DFT results

According to HSE06@PBE, the (100) surface of Ge3Si in C2/m (13.0 Å film, hydrogen-capped) has an electron affinity of 3.4 eV.

According to r2SCAN, a (010)-oriented surface of AlNbO4 in Pbcn, no. 60 (film thickness 16.9 Å) has an electron affinity of 4.0 eV.

According to r2SCAN, a Hf atom occupying a Ti lattice site (HfTi) (3-fold site) in Ti3AlC2 in P63/mmc, no. 194 (1 out of 24) has a density of states within about 0.4 eV of the Fermi level of 0.295 states/eV per atom.

At the PBEsol level, NaTaO3 in R3c shows a highest zone-centre vibration of the computed cell of 941.6 cm⁻¹.

According to PBEsol, a Mn atom occupying a vanadium lattice site (Mn_V) in VFeN2 in P-4m2, no. 115 (1 out of 8) has a substitution energy of 1.0 eV.

At the WC level, L12 YAl3 in Pm-3m shows a density of states within about 0.4 eV of the Fermi level of 0.310 states/eV per atom.

According to PBE, a neutral S vacancy defect (VS) in tetragonal SiS2 (S-rich case, periodic cell with 24 atoms) has a formation energy of 2.2 eV.

At the PBE level, a (10-10)-oriented surface of Hf2TiN3 in P-3m1, no. 164 (film thickness 5.4 Å) (remark: doubtful: it includes the strain energy of another functional's geometry) shows a surface energy of 2.7 J/m2.

According to PBEsol, Si5C4Ge in Imm2 has a density of states within about 0.4 eV of the Fermi level of 0.095 states/eV per atom.

According to PBEsol, a Sn atom occupying a Nb lattice site (SnNb) in TiNbCo4 in F-43m, no. 216 (1 out of 4) (remark: doubtful) has a net spin moment of the cell of 4.776 μB and a largest spin moment on one atom of 0.357 μB.

At the rev-vdW-DF2 level, a sheet of SnGeSe2 in Pmc21 (2 layers) (remark: doubtful) shows an ionization potential of 4.9 eV.

According to LDA, a neutral Al self-interstitial (Al_i) in wurtzite AlN in P63mc, no. 186 (36 atoms per supercell) (remark: doubtful) has a net spin moment of the cell of 0.180 μB and a largest spin moment on one atom of 0.027 μB.

According to PBE, a neutral Mg vacancy defect (VMg) in MgZnO2 in R-3m, no. 166 (biaxial ε∥ = -1.6% in (0001) ({111} in cubic indices), 28 atoms/cell, μi from the pure elements) has a formation energy of 6.9 eV.

At the PET-OMat-S+D3(BJ) (machine-learned potential) level, AlGaHfMoO8 in Cm, no. 8 shows a highest zone-centre vibration of the computed cell of 933.0 cm⁻¹.

At the PBE level, a neutral Y vacancy defect (VY) in YSc2InN4 in R3m, no. 160 (32-atom supercell, elemental reference states) (remark: doubtful: it includes the strain energy of another functional's geometry) shows a formation energy of 7.8 eV.

According to LAK, the (010) surface of alpha-PbF2 in Pnma (7.7 Å film) has an ionization potential of 6.9 eV.

At the HSE06@PBE level, a neutral Ge antisite on the Si site (GeSi) (site 2 of 2) in Sn3GeSi2N8 in Pm, no. 6 (28 atoms per supercell) shows a calculated widest gap near the Fermi level of 2.313 eV and a calculated gap between filled and empty levels of 2.313 eV.

According to MACE-MPA-0+D3(BJ) (machine-learned potential), TiSiN2O in Cc, no. 9 (remark: doubtful: it relaxed to a cell whose proportions differ from the given one's by over 8%) has an elastic Debye temperature of 580.2 K.

According to PBE, a neutral Ag vacancy defect (VAg) (site 4 of 4) in Ag6InSn in Pmm2, no. 25 (32 atoms per supercell) has a mean outward shift of the defect site's first shell of neighbours of -0.026 Å and a largest shift of a host atom of 0.122 Å.

At the WC level, rock-salt TiN in Fm-3m (remark: doubtful: the k-mesh, or the interpolation on it, may be too coarse) shows a density of states within about 0.4 eV of the Fermi level of 0.410 states/eV per atom.

According to PBE+D3(BJ), Sb2Se2Te in R3m, no. 160 has a formation energy of -0.2 eV/atom.

At the PET-MAD-S 1.6 (machine-learned potential) level, CuAlW2O8 in C2/c shows a shear modulus (Hill average) of 63.12 GPa, a Young's modulus (Hill average) of 167.8 GPa, a highest zone-centre vibration of the computed cell of 848.5 cm⁻¹, a Poisson's ratio (Hill average) of 0.330, a longitudinal speed of sound in a polycrystal of 5.645 km/s and a transverse speed of sound in a polycrystal of 2.846 km/s.

At the HSE06 level, GeSi2N4 in P21/m, no. 11 shows a calculated smallest direct gap of 5.417 eV.

At the r2SCAN level, a Ga atom occupying a Mg lattice site (GaMg) (site 1 of 2) in Mg2SnGeO6 in R3, no. 146 (1 out of 8) shows a calculated widest gap near the Fermi level of 2.865 eV and a calculated gap between filled and empty levels of 0.000 eV.

In experiments on bulk AlAu2 (phase not stated), the band gap is 0 eV (metallic, no gap). At the PBEsol level, the (001) surface of MoSi2-type AlAu2 in I4/mmm (8.8 Å film) shows a calculated band gap of 0.0 eV.

At the PBE level, a (110) slab of Cs2PtBr6 (about 8 Å thick, orientation given in the ordered crystal's axes, with chlorine in place of the outermost bromine) shows a mean distance to the nearest neighbour of 2.709 Å, a height between the outermost atoms of 6.761 Å and a distance from a replaced site to the nearest atom of the rest of the film of 2.356 Å.

As measured, unstrained Se (hexagonal tellurium structure) has a band gap of 1.8 eV (298 K). According to PBEsol, Se in C2 (under +2% of biaxial strain in the (11-20) plane) has a calculated widest gap near the Fermi level of 0.210 eV and a calculated gap between filled and empty levels of 0.210 eV.

According to PBE, a neutral Se vacancy defect (VSe) in spinel ZnCr2Se4 (28-atom supercell, elemental reference states) has a formation energy of 2.8 eV.

At the r2SCAN+D3(BJ) level, Al2Ga6Te3Se3S2 in Pm, no. 6 shows a hole mass (harmonic mean over directions) of 0.379 m_e and an energy of mixing from Ga8Te3Se3S2 and Al8Te3Se3S2 in the Pm structure of 0.593 meV/atom.

At the LDA level, a two-dimensional (2D) nanosheet of WSSe in P-3m1, no. 164 (4 ML) shows an ionization potential of 5.9 eV.

According to PBE, the (010) surface of VW2Ge2Si4 in Fmmm (4.0 Å film) has a density of states within about 0.2 eV of the Fermi level of 1.177 states/eV per atom.

At the PW91 level, ScTaB4 in Pmmm, no. 47 shows a density of states within about 0.4 eV of the Fermi level of 0.114 states/eV per atom.